Ga substituting for Al in FeAlGe (P42/mmc) (25% Ga) was studied in TM, where its D(E) averaged from about 0.4 eV below to about 0.4 eV above EF equals 0.659 states/eV per atom. Within HSE06, a neutral Cu-on-Rh antisite defect in tetragonal Rh4Cu5 (I4/mmm, #139) (27-atom cell) is found to have a D(E) averaged from about 0.4 eV below to about 0.4 eV above EF of 0.644 states/eV per atom. Substitutional Ga on the Au site in cubic Ti3AuH3 (Pm-3n, #223) (1 in 4) was studied in PBEsol, where its D(E) averaged from about 0.4 eV below to about 0.4 eV above EF equals 0.577 states/eV per atom. Within rVV10, monoclinic Hf2ZrVSe8 (P2/m, #10) is found to have a D(E) averaged from about 0.4 eV below to about 0.4 eV above EF of 0.359 states/eV per atom, a spin polarization near the Fermi level of 62.87 % and a maximum site-projected spin moment of 1.340 Bohr magnetons. hexagonal RuBr3 (P63/mcm, #193) was studied in optB86b-vdW, where its D(E) averaged from about 0.4 eV below to about 0.4 eV above EF equals 0.733 states/eV per atom. A neutral Se vacancy (site 3 of 7) in Sn2Pt3S3Se7 (P3m1) (45-atom cell) was studied in HSE06, where its D(E) averaged from about 0.4 eV below to about 0.4 eV above EF equals 0.066 states/eV per atom. A neutral Ir vacancy in IrNiSe4 (C2/m) (36-atom cell) was studied in HSE06+D3(BJ), where its D(E) averaged from about 0.4 eV below to about 0.4 eV above EF equals 0.291 states/eV per atom. Within PBEsol, a neutral Au-on-Sn antisite (8-fold site) in Ca3Au8Sn3 (P-1) (28-atom cell) is found to have a D(E) averaged from about 0.4 eV below to about 0.4 eV above EF of 0.382 states/eV per atom. Within PBEsol, a neutral Nb-on-Pd antisite defect (site 4 of 4) in tetragonal Nb2MnPd9 (P4/mmm, #123) (24-atom cell) is found to have a D(E) averaged from about 0.4 eV below to about 0.4 eV above EF of 0.590 states/eV per atom, a spin polarization near the Fermi level of 9.73 %, a net spin magnetic moment per cell of 8.552 Bohr magnetons and a maximum site-projected spin moment of 3.927 Bohr magnetons. A neutral Al vacancy in Ni2ZnAl2 (P-3m1) (30-atom cell) was studied in LDA, where its D(E) averaged from about 0.4 eV below to about 0.4 eV above EF equals 0.463 states/eV per atom. Substitutional Ga on the Al site (site 3 of 5) in rhombohedral Mo2PtAl9 (R3, #146) (1 in 36) was studied in r²SCAN+SOC, where its D(E) averaged from about 0.4 eV below to about 0.4 eV above EF equals 0.376 states/eV per atom. trigonal Na2RuF6 (P-31m, #162) was studied in PBEsol, where its D(E) averaged from about 0.4 eV below to about 0.4 eV above EF equals 0.457 states/eV per atom, its spin polarization near the Fermi level equals -99.70 % and its maximum site-projected spin moment equals 1.263 Bohr magnetons. Substitutional Ga on the vanadium site in hexagonal MoVSe2Te2 (P-6m2, #187) (1 in 4) was studied in rev-vdW-DF2, where its D(E) averaged from about 0.4 eV below to about 0.4 eV above EF equals 0.525 states/eV per atom, its spin polarization near the Fermi level equals 14.66 % and its maximum site-projected spin moment equals 1.142 Bohr magnetons. Within rVV10, HfPt2S2Se4 (P3m1) (remark: doubtful: the average over energy may be far from the value at the Fermi level itself, and can even change the other way) is found to have a D(E) averaged from about 0.4 eV below to about 0.4 eV above EF of 0.142 states/eV per atom. Substitutional Sn on the Ge site (4-fold site) in orthorhombic Y2Co4GaGe3 (C222, #21) (1 in 9) was studied in PBEsol, where its D(E) averaged from about 0.4 eV below to about 0.4 eV above EF equals 0.785 states/eV per atom. monoclinic Ga3S4 (C2/m, #12) was studied in LDA, where its D(E) averaged from about 0.4 eV below to about 0.4 eV above EF equals 0.172 states/eV per atom. A neutral Al-on-Sr antisite defect in tetragonal Sr2Pt3NiAl4 (P-4m2, #115) (30-atom cell) was studied in LDA, where its D(E) averaged from about 0.4 eV below to about 0.4 eV above EF equals 0.528 states/eV per atom. Substitutional Co on the Pt site (next to 4 Mg and 8 Pt) in tetragonal MgPt6Bi (P4/mmm, #123) (1 in 24) was studied in r²SCAN, where its D(E) averaged from about 0.4 eV below to about 0.4 eV above EF equals 0.417 states/eV per atom, its spin polarization near the Fermi level equals -4.29 %, its net spin magnetic moment per cell equals 3.498 Bohr magnetons and its maximum site-projected spin moment equals 2.225 Bohr magnetons. Within OFR2, cubic TiV2 (Fd-3m, #227) is found to have a D(E) averaged from about 0.4 eV below to about 0.4 eV above EF of 2.255 states/eV per atom. Within mBEEF, substitutional Fe on the Sn site in alpha-SnO (P4/nmm, #129) (1 in 16) is found to have a D(E) averaged from about 0.4 eV below to about 0.4 eV above EF of 0.027 states/eV per atom, a spin polarization near the Fermi level of -9.51 %, a net spin magnetic moment per cell of 4 Bohr magnetons and a maximum site-projected spin moment of 3.612 Bohr magnetons. Within LDA, substitutional Br on the Se site (site 1 of 2) in rhombohedral Pd3NiSe6 (R3, #146) (1 in 24) (remark: doubtful) is found to have a D(E) averaged from about 0.4 eV below to about 0.4 eV above EF of 0.520 states/eV per atom. Within r²SCAN+SOC, substitutional Se on the B site in AlB2-type YB2 (1 in 36) is found to have a D(E) averaged from about 0.4 eV below to about 0.4 eV above EF of 0.285 states/eV per atom. Within r²SCAN, hexagonal La3TiBi5 (P63/mcm, #193) is found to have a D(E) averaged from about 0.4 eV below to about 0.4 eV above EF of 0.411 states/eV per atom. A neutral N-on-Ge antisite defect in hexagonal Zr3GeN2 (P63/mmc, #194) (36-atom cell) was studied in PBEsol, where its D(E) averaged from about 0.4 eV below to about 0.4 eV above EF equals 0.398 states/eV per atom. Within r²SCAN, substitutional Re on the Fe site (6-fold site) in magnetite (Fe3O4) (8.33% Re) (remark: doubtful) is found to have a D(E) averaged from about 0.4 eV below to about 0.4 eV above EF of 0.485 states/eV per atom, a spin polarization near the Fermi level of -99.98 %, a net spin magnetic moment per cell of 47 Bohr magnetons and a maximum site-projected spin moment of 3.902 Bohr magnetons. A neutral Al vacancy in orthorhombic TiCoAl (Cmcm, #63) (36-atom cell) was studied in HSE12s, where its D(E) averaged from about 0.4 eV below to about 0.4 eV above EF equals 0.414 states/eV per atom. Within PBEsol, trigonal In5AlN2As4 (P3m1, #156) is found to have a D(E) averaged from about 0.4 eV below to about 0.4 eV above EF of 0.101 states/eV per atom. A neutral P vacancy in monoclinic SrPt3P (Pm, #6) (30-atom cell) was studied in HSE06, where its D(E) averaged from about 0.4 eV below to about 0.4 eV above EF equals 0.301 states/eV per atom. Within MGGAC, tetragonal CaIn2Ir4Sn4 (I-42m, #121) is found to have a D(E) averaged from about 0.4 eV below to about 0.4 eV above EF of 0.211 states/eV per atom. A neutral Cd vacancy (site 2 of 2) in CdBiSb (P1) (36-atom cell) was studied in HSE06, where its D(E) averaged from about 0.4 eV below to about 0.4 eV above EF equals 0.319 states/eV per atom. Within HSE06, G-phase Ti6Ni7Al16 is found to have a D(E) averaged from about 0.4 eV below to about 0.4 eV above EF of 0.272 states/eV per atom. A neutral Mo vacancy (next to 10 Mo and 4 Ta) in tetragonal TaMo2 (P4/mmm, #123) (24-atom cell) was studied in r²SCAN, where its D(E) averaged from about 0.4 eV below to about 0.4 eV above EF equals 0.658 states/eV per atom.